Simulation summary

formula & system & theory & remark & lower bound on the orders of magnitude by which uptake is faster on Pt(111) than on SiO2 at 150 °C & maximum log10 ratio of uptake rates, Pt(111) over SiO2, at 150 °C (upper bound) \\
\hline
bare platinum(111) versus amorphous SiO2, OH coverage 4.1 nm⁻² & initial uptake of bis(acetylacetonato)dicarbonylruthenium with no inhibitor, gas-phase precursor at a pressure of 10 Pa & transition-state theory on optB88-vdW//r2SCAN+rVV10 (no better than guessing on published processes) & r2SCAN+rVV10 missed its lab check on sticking probabilities; first steps on ideal surfaces, not a film's selectivity; one patch of a glass that a learned potential made; the limits are for a further step that takes 1 s or no time; the slab has a lower form; this approach missed its lab check on selectivity; uptake on Pt(111) may be too high; uptake on SiO2 is rough & 0.0 & 7.6 \\